Simulation summary

a shorted MIM structure with ruthenium-terminated RuAl(001) plates and a (001)-oriented P4mm PbTiO3 insulator (16 cation planes thick, ending in TiO2 below and PbO above, CsCl-type RuAl strained to fit the film, abrupt single-domain model, polarized away from the top interface, planes counted from the interface that the polarization points away from) was studied in r2SCAN+rVV10 (remark: not checked against measurements; the electrode is strained by up to 8.0%), where its average cation Bader charge in cation layer 13 equals 1.43 e, its average cation Bader charge in cation layer 14 equals 2.28 e, its average cation Bader charge in cation layer 15 equals 1.43 e and its average cation Bader charge in cation layer 16 equals 1.96 e. Within r2SCAN+rVV10, a tetragonal P4mm KNbO3(001) ferroelectric capacitor with Ir(001) electrodes under short-circuit boundary conditions (16 cation planes, NbO2-terminated bottom and KO-terminated top, fcc Ir electrodes strained to the film, abrupt single-domain model, P up after spontaneous switching from P down, planes numbered from the bottom interface) (remark: not checked against measurements) is found to have an average cation Bader charge in cation layer 13 of 2.85 e, an average cation Bader charge in cation layer 14 of 0.83 e, an average cation Bader charge in cation layer 15 of 2.80 e and an average cation Bader charge in cation layer 16 of 0.78 e.